When NiCu4Sn [P63mc, hexagonal] is calculated with DFT (PBE), the volume is 14 Å³ per atom. When Hf2TiO6 [Immm, orthorhombic] (2 GPa) is calculated with DFT (PBE), the volume is 10 Å³ per atom.